DFT results

Formula, System, Method, Remark, Initial-state In 1s binding-energy shift (relative to its element's mean in the defect-free film) [eV], Initial-state In 1s binding-energy shift (relative to the same atom without the defect) [eV]
amorphous InGaZnO4, "In atom (bonded to 6 O; 3.93 Å from the defect) at interstitial H (charge -1; as H on metal; nearest metals Ga at 1.8 Å, In at 2.0 Å, Ga at 2.9 Å, In at 2.9 Å and In at 3.0 Å)", r2SCAN, "not checked against measurements; a learned potential made the glass; usually not the lowest form at this charge; without the cell's charged background, about 0.2 eV higher per unit of positive charge; with the core hole its sign may differ", -0.35, -0.19